{"formula": "SiHBr3(a) → SiBr3(a) + H(a) on the Si-terminated (111) face of TiSi2, Strukturbericht C54", "xc": "RPBE//rev-vdW-DF2", "remark": "no saddle, as the path falls straight to the products; the reactant is unbound in this method, so this means little", "E_max(proposed path) − E(adsorbed reactant) [eV]": 0.19}